Computed values

With rVV10, we obtain for RhSbSe₄ in C2/m an energy of formation of -0.3 eV/atom.